Computed values

Ga2ZnSiAs4 in I-42m ((100) plane strained biaxially by +2%) was studied in GGA-PBEsol, where its cell volume per atom equals 22 Å^3/atom.

BaSnF6 (barium hexafluorostannate) in R-3m was studied in HSE, where its cell volume per atom equals 15 Å^3/atom.

Within GGA-PBEsol, Ag2BaSb4 in Fddd is found to have an enthalpy of formation of -0.2 eV/atom.

CsHSe in Pm was studied in HSE, where its calculated lowest direct bandgap equals 3.545 eV.

Pt2PdV in P4/mmm was studied in rev-vdW-DF2 (remark: doubtful: it includes the strain energy of another functional's geometry), where its E_mix (ref. VPt3 and VPd3, both Pm-3m) equals -16.56 meV/atom.

rock-salt tantalum monocarbide in Fm-3m was studied in LAK, where its density of states within about 0.2 eV of the Fermi energy equals 0.297 states/eV per atom and its average v_F equals 10.16 10⁵ m/s.

stannite HgCu2SiTe4 in I-42m was studied in mBJ, where its calculated bandgap energy equals 0.5 eV.

ordered PbS0.4Se0.6 in I4/mmm was studied in DFT-LDA, where its cell volume per atom equals 27 Å^3/atom.

ordered BaSe0.25Te0.75 in Cmmm was studied in GGA-PBEsol (remark: without LO-TO splitting), where its highest optical phonon frequency at Γ equals 122 cm⁻¹.

Cu3Pt in Cmmm (at the lattice parameters of PtPd3) was studied in HSE, where its calculated bandgap energy equals 0.0 eV. Measurements on unstrained Cu3Pt (disordered fcc (A1), Fm-3m) find a band gap of 0 eV (metallic, no gap).

Within r²SCAN, AgPdCaSi2 in I-4m2 is found to have a density of states within about 0.2 eV of the Fermi energy of 0.405 states/eV per atom, a Drude plasma energy ħω_p averaged over directions of 5.452 eV, a Drude ħω_p (ab-plane component) of 4.978 eV, an intraband plasma frequency ω_p (E ∥ c) of 6.293 eV, a ⟨ρλ⟩ (orientational average) of 12.00 10⁻¹⁶ Ω m² and a (ρλ)_ab of 14.35 10⁻¹⁶ Ω m².

Within DFT-LDA, Na2Ca2AsP in P-4m2 is found to have an E_mix (ref. NaCaP and NaCaAs, both F-43m) of 0.294 meV/atom.